First-principles data

Within DFT-r2SCAN, Mn<sub>5</sub>FeIr<sub>3</sub>(110) surface in Cmcm is found to have a specific surface energy of 2.19 J/m2. The (10-10) face of vanadium mononitride (VN) in P6<sub>3</sub>/mmc was studied in DFT-r2SCAN, where its specific surface energy equals 2.47 J/m2. Hg<sub>4</sub>Po<sub>3</sub>Te(210) surface in P-43m was studied in r2SCAN+rVV10, where its specific surface energy equals 0.29 J/m2. Within DFT-r2SCAN, YPtAl(11-22) surface in P-6m2 (remark: perhaps lowered by a distortion) is found to have a specific surface energy of 1.27 J/m2. Within DFT-r2SCAN, AgThNTe(001) surface in P4/nmm (remark: may be polar) is found to have a specific surface energy of 0.71 J/m2. Within r2SCAN+rVV10, the (01-18) surface of ZnAlSbSe in R3m is found to have a specific surface energy of 0.62 J/m2. Within DFT-r2SCAN, HgGaAsPo(10-10) surface in P3m1 is found to have a specific surface energy of 0.12 J/m2. V<sub>9</sub>TlSn<sub>2</sub>(20-21) surface in P-3c1 was studied in DFT-r2SCAN, where its specific surface energy equals 1.94 J/m2. MgGaBi(02-21) surface in P3m1 was studied in r2SCAN+rVV10, where its specific surface energy equals 0.40 J/m2. Within DFT-r2SCAN, Pd<sub>4</sub>P(10-1) surface in Pm is found to have a specific surface energy of 1.35 J/m2. The (101) face of vanadia (V<sub>2</sub>O<sub>5</sub>) in C2/m was studied in r2SCAN+rVV10, where its specific surface energy equals 0.25 J/m2. tetragonal FeV<sub>2</sub>O<sub>4</sub>(001) surface was studied in DFT-r2SCAN, where its specific surface energy equals 1.18 J/m2. Within DFT-r2SCAN, the (02-21) surface of ZrNb2Fe4Ni in R3m is found to have a specific surface energy of 2.36 J/m2. Within DFT-r2SCAN, Pt<sub>2</sub>ThO<sub>4</sub>(211) surface in I4<sub>1</sub>/a is found to have a specific surface energy of 1.19 J/m2. Fr<sub>3</sub>KPt<sub>2</sub>BiSb<sub>3</sub>(001) surface in P2<sub>1</sub>/m was studied in r2SCAN+rVV10, where its specific surface energy equals 0.23 J/m2. Within DFT-r2SCAN, SrHgSn(10-12) surface in P6<sub>3</sub>mc is found to have a specific surface energy of 0.61 J/m2. LiTaNb<sub>2</sub>N<sub>4</sub>(121) surface in Pnnm was studied in DFT-r2SCAN, where its specific surface energy equals 2.22 J/m2. The (001) surface of BaB2C4 in C2 was studied in DFT-r2SCAN, where its specific surface energy equals 0.91 J/m2. Within DFT-r2SCAN, BeCN<sub>2</sub>(001) surface in Pbcm is found to have a specific surface energy of 0.07 J/m2. The (102) surface of MnCoAl in P4mm was studied in DFT-r2SCAN, where its specific surface energy equals 2.16 J/m2. CaNi<sub>4</sub>Ga<sub>2</sub>(111) surface in P4<sub>2</sub>/mnm (nonmagnetic calculation) was studied in DFT-r2SCAN, where its specific surface energy equals 1.58 J/m2. Within DFT-r2SCAN, the (310) surface of MoN in Pm-3m is found to have a specific surface energy of 2.08 J/m2. Within r2SCAN+rVV10, the (210) face of carbon dioxide (CO<sub>2</sub>) in Pa-3 is found to have a specific surface energy of 0.15 J/m2. Mn<sub>3</sub>Ni<sub>24</sub>Ge<sub>5</sub>(100) surface in Pm-3m was studied in DFT-r2SCAN, where its specific surface energy equals 2.17 J/m2. Within DFT-r2SCAN, Pd<sub>3</sub>Se<sub>4</sub>(210) surface in Fd-3m is found to have a specific surface energy of 0.62 J/m2. ScTaCo<sub>6</sub>(110) surface in Fm-3m was studied in DFT-r2SCAN, where its specific surface energy equals 2.36 J/m2. LaTh<sub>2</sub>Sb<sub>3</sub>Te(111) surface in Cc was studied in r2SCAN+rVV10, where its specific surface energy equals 1.04 J/m2. The (101) surface of Cs10CrAs14O4I2 in P1 (no spin) was studied in r2SCAN+rVV10 (remark: perhaps lowered by a distortion), where its specific surface energy equals 0.20 J/m2. the Mn4 Nb1 W1 (11-20) surface in #186 was studied in DFT-r2SCAN, where its specific surface energy equals 2.26 J/m2. Within r2SCAN+rVV10, the (100) face of manganese disulfide (MnS<sub>2</sub>) in Fd-3m is found to have a specific surface energy of 0.78 J/m2. Within DFT-r2SCAN, the (010) face of indium vanadate (InVO<sub>4</sub>) in Pban is found to have a specific surface energy of 0.36 J/m2. TaVPt<sub>6</sub>(111) surface in P4/mmm was studied in DFT-r2SCAN, where its specific surface energy equals 2.20 J/m2.